DFT results

Calculations on Zn3ScAlO6 in R3m (T = 300 K) with r²SCAN yield a median phonon group velocity (heat-carrying modes, minimum-κ direction) of 2.8 km/s and a median phonon lifetime (heat-carrying modes, minimum-κ direction) of 49 ps.
With r²SCAN+U, we obtain for NiPtO4 in Cmmm (T = 600 K) a median velocity of phonons carrying heat along the best-conducting direction of 3.1 km/s and a median relaxation time τ of the heat carriers in the direction of maximum thermal conductivity of 7.2 ps.
With r²SCAN+rVV10, we obtain for Mg2Ga2Se4S in P-3m1 (T = 300 K) a median velocity of phonons carrying heat along the best-conducting direction of 1.9 km/s and a median relaxation time τ of the heat carriers in the direction of maximum thermal conductivity of 13 ps.
With r²SCAN, we obtain for NaErO2 in R-3m (T = 300 K) a median velocity of phonons carrying heat along the best-conducting direction of 2.6 km/s and a median relaxation time τ of the heat carriers in the direction of maximum thermal conductivity of 8.5 ps.
Calculations on WMo3Te2Se6 in P3m1 (at 300 K) with r²SCAN+rVV10 yield a median phonon group velocity (heat-carrying modes, minimum-κ direction) of 1.4 km/s and a median phonon lifetime (heat-carrying modes, minimum-κ direction) of 150 ps.
With r²SCAN+rVV10, we obtain for Ca2SnI6 in P-31m (T = 300 K) a median phonon group velocity (heat-carrying modes, minimum-κ direction) of 0.75 km/s and a median phonon lifetime (heat-carrying modes, minimum-κ direction) of 15 ps.
With r²SCAN+rVV10, we obtain for low-temperature germanium(IV) sulfide in Fdd2 (T = 300 K) a median phonon group velocity (heat-carrying modes, minimum-κ direction) of 1.2 km/s and a median phonon lifetime (heat-carrying modes, minimum-κ direction) of 9.7 ps.
Calculations on MnOF in C2/m (T = 600 K) with r²SCAN+U yield a median velocity of phonons carrying heat along the best-conducting direction of 3.2 km/s and a median relaxation time τ of the heat carriers in the direction of maximum thermal conductivity of 2.1 ps.